Computed values

ωB97M-V/SMD//B3LYP-D4 with no outer waters gives [TiO(C2H4NO2)(OH)3(H2O)]²⁻ in aqueous solution (distorted octahedral, singlet, ligand bound by 1 amine N; ligand, in any protonation state: glycinate) a WBI(Ti–N_amine) of 0.29, a Wiberg bond index for Ti–O(oxido) of 1.73, a lowest Ti–OH Wiberg bond index of 0.63, a largest Ti–hydroxide Wiberg bond order of 0.66 and a WBI for the Ti–O_water bond of 0.10.